Computed values

Task: estimate the B3LYP-D4/C-PCM result for the first transition state in the aqueous cleavage of the Si-Ge bond of SiH2-Ge on an edge of a ten-atom cage cut from silicon and capped with H, as on a (100) face, with Si elsewhere (a cluster model of SiGe) by water (3 further explicit waters, in pure water, direct path with no adduct; at this point: Si-O forms, Si-Ge breaks and 2 H transfers).
Answer: Si–Ge distance to the leaving group 2.998 Å, magnitude of the imaginary frequency ν‡ 540 cm^-1, r(Si–O, forming) 1.750 Å and entering group–reaction centre–leaving group angle 171 degrees

Q: What does B3LYP-D4/C-PCM give for the first intermediate in the aqueous cleavage of the Si-Ge bond of Si(GeH3)(OH)2-GeH3 (a cluster model of SiGe) by F⁻ (1 further explicit water, etchant at 1 mol/L, associative path; at this point: adduct)?
A: The Si–Ge distance to the leaving group is 2.423 Å, the length of the new Si-F bond is 1.766 Å and the angle between the newly bound group and the leaving group at the reaction center is 87 degrees.

Task: estimate the B3LYP-D4/C-PCM result for the first intermediate in the aqueous oxidation of the Si-Ge bond of SiH(OH)2-GeH3 (a cluster model of SiGe) by H2O2 with F⁻ (3 further explicit waters, etchant at 1 mol/L, its parts already together, multistep oxidation; at this point: adduct).
Answer: Si–Ge distance to the leaving group 2.409 Å, length of the new Si-F bond 1.789 Å and angle between the newly bound group and the leaving group at the reaction center 88 degrees

Task: estimate the B3LYP-D4/C-PCM result for the intermediate of Si-Ge bond cleavage by water with H3PO4 as assisting agent in the SiGe cluster model Si(GeH3)2(OH)-GeH3, aqueous phase (3 further explicit waters, etchant at 1 mol/L, direct path with no adduct; at this point: with the bond broken and a new group on the center).
Answer: Si–Ge distance to the leaving group 4.244 Å